DFT results

Compound; Symmetry; Functional; Result
AuSn3Se4; I4/mmm; r2SCAN+rVV10; "interband ε2 (3 eV) 17; interband ε2 (5 eV) 5.5"
Sc6FeRh5; Immm; DFT (r2SCAN); "elastic constant (C44) 57.5 GPa; elastic constant (C55) 83.8 GPa; elastic constant (C66) 56.9 GPa"